LiInS$_2$ [Pna2$_1$], Li$_\text{In}^{0}$ center, 32 atoms per supercell by DFT (PBEsol) (remark: doubtful: the moment doesn't fit the electron count, so bands are partly filled on this k-mesh) => total spin moment m$_s$ of the cell 1.694 Bohr magnetons, maximum local spin moment 0.209 Bohr magnetons
sphalerite ZnSe, C$_\text{Se}$ center, 12.5% C substitution by DFT (PBEsol) (remark: doubtful) => total spin moment m$_s$ of the cell 0.342 Bohr magnetons, maximum local spin moment 0.099 Bohr magnetons